Computed values

C8H19AlCl2N2 [P2_1, monoclinic] / r2SCAN+D3(BJ) (remark: doubtful: the cell isn't fully relaxed) / E_form: -0.4 eV/atom
HfNbCrN3 [C2/c, monoclinic] / HSE06 (remark: doubtful: it includes the strain energy of another functional's geometry) / E_form: -1.2 eV/atom
W2MoS6, nanosheet / PBEsol / E_form: -0.9 eV/atom
RuTi2O6 [P312] / SevenNet-l3i5 (machine-learned potential) / E_form: -2.2 eV/atom
Sc3CoIn [P6_3/mmc, hexagonal] / HSE06 (remark: doubtful: it includes the strain energy of another functional's geometry) / E_form: -0.3 eV/atom
CaMgGe2P4 [I-4, tetragonal] / r2SCAN+D3(BJ) (remark: doubtful: it includes the strain energy of another functional's geometry) / E_form: -0.5 eV/atom
CrRu2Pt6 [C2/m] / MACE-MPA-0 (machine-learned potential) (remark: not the ground state) / E_form: 0.0 eV/atom
PdNiSn [P4/nmm, tetragonal] / SevenNet-l3i5 (machine-learned potential) / E_form: -0.4 eV/atom